crystal  space group  method  remark  result
Ti3PtO  Pm-3m, No. 221  MS-B86bl  doubtful  net magnetic moment μ 0.2 Bohr magnetons per atom
ordered Sr0.5Ca0.5O  P-3m1, No. 164  DSH  -  calculated min. direct gap 6.261 eV